{"compound": "K2H6GeO6", "space_group": "R-3", "method": "PBEsol", "shear modulus (Hill average) [GPa]": 15.97, "Young's modulus (Hill average) [GPa]": 42.50, "elastic constant C11 [GPa]": 62.22, "elastic constant C12 [GPa]": 19.93, "elastic constant C13 [GPa]": 39.76}
{"compound": "AlLuY2O6", "space_group": "R-3, no. 148", "method": "PBEsol", "long-wavelength refractive index (mean over directions)": 2.080, "birefringence (extraordinary less ordinary index)": -0.148}
{"compound": "Ni2FeTe4", "space_group": "C2/m, no. 12", "system": "under 5 GPa pressure", "method": "PBEsol", "remark": "doubtful: the average over energy may be far from the value at the Fermi level itself, and can even change the other way", "density of states within about 0.2 eV of the Fermi level [states/eV per atom]": 0.780}
{"compound": "calcium orthostannate", "space_group": "Pbam, no. 55", "system": "ε_biax = +3% in the (001) plane", "method": "rigid-ion Morse (force field)", "lowest optical phonon at the zone centre (negative if imaginary) [cm⁻¹]": 80.97}
{"compound": "MoBr6", "space_group": "R-3, no. 148", "system": "under 2 GPa pressure", "method": "rVV10", "remark": "without LO-TO splitting", "highest zone-center phonon frequency [cm-1]": 226}
{"compound": "Ag3CuTi2", "space_group": "P-6m2, no. 187", "system": "ε_biax = -0.75% in the (11-20) plane", "method": "SevenNet-l3i5 (machine-learned potential)", "lowest optical phonon at the zone centre (negative if imaginary) [cm⁻¹]": -47.30}
{"compound": "AlV3", "space_group": "Pm-3n, no. 223", "system": "-0.75% [110] uniaxial strain", "method": "r2SCAN", "volume [Å³/atom]": 14}
{"compound": "NaLiIn2Te4", "space_group": "I-4", "method": "PBEsol", "volume [Å³/atom]": 35}
{"compound": "chalcopyrite zinc silicon nitride", "method": "TPSS", "formation energy [eV/atom]": -0.8}
{"compound": "RhRu2Al3", "space_group": "P4/mmm", "method": "PBEsol", "resistivity from phonons at 300 K (in the basal plane) [μΩ cm]": 8.387, "resistivity from phonons at 300 K (along c) [μΩ cm]": 10.19, "electron-phonon coupling constant λ": 0.308, "electrons' mean free path at 300 K [nm]": 10.34}
{"compound": "HfZr2S5Se", "space_group": "P3m1", "method": "rVV10", "bulk modulus [GPa]": 39}
{"compound": "ordered ZnSe0.75Te0.25", "space_group": "Pmm2, no. 25", "method": "LDA", "volume [Å³/atom]": 22}